NdTe2Tl in P63/mmc, temperature: 300 by Boltzmann equation in PET-OMat, on a structure that the potential relaxed and DFT didn't → isotropic average of the lattice thermal conductivity κl at 300 K from MLP-based BTE calculations 0.64 W/(m·K), largest principal value of the lattice thermal conductivity tensor at 300 K (machine learning interatomic potential, phonon BTE) 0.74 W/(m·K), phonon thermal conductivity κph in the direction where it is lowest, from the Boltzmann equation with an ML potential at 300 K 0.43 W/(m·K), κph anisotropy ratio (max/min, 300 K, MLFF + BTE) 1.73, isotropic average of κl at 300 K in the absence of isotopic disorder (MLFF-based Boltzmann transport calculation) 0.64 W/(m·K), mean relative phonon linewidth at 300 K (BTE, machine-learning potential) 4.78 %
LaN4O2P2Sc in C2/c, temperature: 300 by Boltzmann equation in PET-MAD, on a structure that the potential relaxed and DFT didn't → isotropic average of the lattice thermal conductivity κl at 300 K from MLP-based BTE calculations 7.77 W/(m·K), largest principal value of the lattice thermal conductivity tensor at 300 K (machine learning interatomic potential, phonon BTE) 11.05 W/(m·K), phonon thermal conductivity κph in the direction where it is lowest, from the Boltzmann equation with an ML potential at 300 K 5.10 W/(m·K), κph anisotropy ratio (max/min, 300 K, MLFF + BTE) 2.17, isotropic average of κl at 300 K in the absence of isotopic disorder (MLFF-based Boltzmann transport calculation) 7.78 W/(m·K), mean relative phonon linewidth at 300 K (BTE, machine-learning potential) 1.15 %
ordered Mg0.5Cd0.5Sb in P212121, temperature: 300 by Boltzmann equation in PET-MAD, on a structure that the potential relaxed and DFT didn't → isotropic average of the lattice thermal conductivity κl at 300 K from MLP-based BTE calculations 1.53 W/(m·K), largest principal value of the lattice thermal conductivity tensor at 300 K (machine learning interatomic potential, phonon BTE) 1.65 W/(m·K), phonon thermal conductivity κph in the direction where it is lowest, from the Boltzmann equation with an ML potential at 300 K 1.42 W/(m·K), κph anisotropy ratio (max/min, 300 K, MLFF + BTE) 1.16, isotropic average of κl at 300 K in the absence of isotopic disorder (MLFF-based Boltzmann transport calculation) 1.53 W/(m·K), mean relative phonon linewidth at 300 K (BTE, machine-learning potential) 3.00 %
Al2AuRbTe4 in C2/c, temperature: 300 by Boltzmann equation in PET-MAD, on a structure that the potential relaxed and DFT didn't → isotropic average of the lattice thermal conductivity κl at 300 K from MLP-based BTE calculations 0.24 W/(m·K), largest principal value of the lattice thermal conductivity tensor at 300 K (machine learning interatomic potential, phonon BTE) 0.30 W/(m·K), phonon thermal conductivity κph in the direction where it is lowest, from the Boltzmann equation with an ML potential at 300 K 0.20 W/(m·K), κph anisotropy ratio (max/min, 300 K, MLFF + BTE) 1.51, isotropic average of κl at 300 K in the absence of isotopic disorder (MLFF-based Boltzmann transport calculation) 0.24 W/(m·K), mean relative phonon linewidth at 300 K (BTE, machine-learning potential) 3.81 %
CeHf7O16 in C2, temperature: 300 by Boltzmann equation in PET-OMat, on a structure that the potential relaxed and DFT didn't → isotropic average of the lattice thermal conductivity κl at 300 K from MLP-based BTE calculations 6.62 W/(m·K), largest principal value of the lattice thermal conductivity tensor at 300 K (machine learning interatomic potential, phonon BTE) 7.71 W/(m·K), phonon thermal conductivity κph in the direction where it is lowest, from the Boltzmann equation with an ML potential at 300 K 5.09 W/(m·K), κph anisotropy ratio (max/min, 300 K, MLFF + BTE) 1.52, isotropic average of κl at 300 K in the absence of isotopic disorder (MLFF-based Boltzmann transport calculation) 6.63 W/(m·K), mean relative phonon linewidth at 300 K (BTE, machine-learning potential) 1.81 %
Lu6O12W in R-3, temperature: 300 by Boltzmann equation in PET-MAD, on a structure that the potential relaxed and DFT didn't → isotropic average of the lattice thermal conductivity κl at 300 K from MLP-based BTE calculations 3.94 W/(m·K), largest principal value of the lattice thermal conductivity tensor at 300 K (machine learning interatomic potential, phonon BTE) 5.08 W/(m·K), phonon thermal conductivity κph in the direction where it is lowest, from the Boltzmann equation with an ML potential at 300 K 3.38 W/(m·K), κph anisotropy ratio (max/min, 300 K, MLFF + BTE) 1.50, isotropic average of κl at 300 K in the absence of isotopic disorder (MLFF-based Boltzmann transport calculation) 3.94 W/(m·K), mean relative phonon linewidth at 300 K (BTE, machine-learning potential) 2.40 %
CuO2Pd in Pmna, temperature: 300 by Boltzmann equation in PET-MAD, on a structure that the potential relaxed and DFT didn't → isotropic average of the lattice thermal conductivity κl at 300 K from MLP-based BTE calculations 35.61 W/(m·K), largest principal value of the lattice thermal conductivity tensor at 300 K (machine learning interatomic potential, phonon BTE) 37.78 W/(m·K), phonon thermal conductivity κph in the direction where it is lowest, from the Boltzmann equation with an ML potential at 300 K 32.05 W/(m·K), κph anisotropy ratio (max/min, 300 K, MLFF + BTE) 1.18, isotropic average of κl at 300 K in the absence of isotopic disorder (MLFF-based Boltzmann transport calculation) 37.17 W/(m·K), mean relative phonon linewidth at 300 K (BTE, machine-learning potential) 0.93 %
Ga3N3OZn in P3m1, temperature: 300, grain: 20 by Boltzmann equation in PET-MAD, on a structure that the potential relaxed and DFT didn't → isotropic average of the lattice thermal conductivity κl at 300 K from MLP-based BTE calculations 75.14 W/(m·K), largest principal value of the lattice thermal conductivity tensor at 300 K (machine learning interatomic potential, phonon BTE) 86.51 W/(m·K), phonon thermal conductivity κph in the direction where it is lowest, from the Boltzmann equation with an ML potential at 300 K 52.41 W/(m·K), κph anisotropy ratio (max/min, 300 K, MLFF + BTE) 1.65, isotropic average of κl at 300 K in the absence of isotopic disorder (MLFF-based Boltzmann transport calculation) 82.03 W/(m·K), mean relative phonon linewidth at 300 K (BTE, machine-learning potential) 0.50 %
Ba2O6Os in P-3m1, temperature: 300, grain: 50 by Boltzmann equation in PET-MAD, on a structure that the potential relaxed and DFT didn't → isotropic average of the lattice thermal conductivity κl at 300 K from MLP-based BTE calculations 3.86 W/(m·K), largest principal value of the lattice thermal conductivity tensor at 300 K (machine learning interatomic potential, phonon BTE) 4.36 W/(m·K), phonon thermal conductivity κph in the direction where it is lowest, from the Boltzmann equation with an ML potential at 300 K 2.86 W/(m·K), κph anisotropy ratio (max/min, 300 K, MLFF + BTE) 1.52, isotropic average of κl at 300 K in the absence of isotopic disorder (MLFF-based Boltzmann transport calculation) 3.89 W/(m·K), mean relative phonon linewidth at 300 K (BTE, machine-learning potential) 2.12 %
Ca2GeO4 in Pna21, temperature: 300 by Boltzmann equation in PET-MAD, on a structure that the potential relaxed and DFT didn't → isotropic average of the lattice thermal conductivity κl at 300 K from MLP-based BTE calculations 2.02 W/(m·K), largest principal value of the lattice thermal conductivity tensor at 300 K (machine learning interatomic potential, phonon BTE) 2.26 W/(m·K), phonon thermal conductivity κph in the direction where it is lowest, from the Boltzmann equation with an ML potential at 300 K 1.88 W/(m·K), κph anisotropy ratio (max/min, 300 K, MLFF + BTE) 1.20, isotropic average of κl at 300 K in the absence of isotopic disorder (MLFF-based Boltzmann transport calculation) 2.02 W/(m·K), mean relative phonon linewidth at 300 K (BTE, machine-learning potential) 3.00 %; vs observed: Ca2GeO4 (cunyite, Pnma): thermal conductivity = 0.03 W/(cm K) (298 K, Cr4+-doped laser crystal)
Ag2CdSnTe4 in Pc, temperature: 300 by Boltzmann equation in PET-MAD, on a structure that the potential relaxed and DFT didn't → isotropic average of the lattice thermal conductivity κl at 300 K from MLP-based BTE calculations 1.09 W/(m·K), largest principal value of the lattice thermal conductivity tensor at 300 K (machine learning interatomic potential, phonon BTE) 1.13 W/(m·K), phonon thermal conductivity κph in the direction where it is lowest, from the Boltzmann equation with an ML potential at 300 K 1.05 W/(m·K), κph anisotropy ratio (max/min, 300 K, MLFF + BTE) 1.07, isotropic average of κl at 300 K in the absence of isotopic disorder (MLFF-based Boltzmann transport calculation) 1.09 W/(m·K), mean relative phonon linewidth at 300 K (BTE, machine-learning potential) 5.77 %
Ga3LiP4Sn in P3m1, temperature: 300 by Boltzmann equation in PET-MAD, on a structure that the potential relaxed and DFT didn't → isotropic average of the lattice thermal conductivity κl at 300 K from MLP-based BTE calculations 15.29 W/(m·K), largest principal value of the lattice thermal conductivity tensor at 300 K (machine learning interatomic potential, phonon BTE) 21.30 W/(m·K), phonon thermal conductivity κph in the direction where it is lowest, from the Boltzmann equation with an ML potential at 300 K 3.25 W/(m·K), κph anisotropy ratio (max/min, 300 K, MLFF + BTE) 6.55, isotropic average of κl at 300 K in the absence of isotopic disorder (MLFF-based Boltzmann transport calculation) 16.15 W/(m·K), mean relative phonon linewidth at 300 K (BTE, machine-learning potential) 1.25 %